First-principles data

| Formula | Symmetry | Method | a-axis refractive index at 589 nm | b-axis refractive index at 589 nm | Refractive index along the c axis at 589 nm |
|---|---|---|---|---|---|
| Au$_2$BaSiS$_4$ | I222 | r2SCAN+rVV10 shifted to the HSE06 gap | 2.70 | 2.64 | 2.66 |